First-principles data

## Hg6Se3TeS2 (P2)
r2SCAN results
average distance from the Hg site to its 4 nearest neighbors: 2.820 Å

## Hg₄SSe₂Te (Pm, monoclinic)
PBE results
average distance from the Hg site to its 4 nearest neighbors: 2.734 Å

## Hg₄S₃Se (Pm, monoclinic)
PBEsol results
average distance from the Hg site to its 4 nearest neighbors: 2.579 Å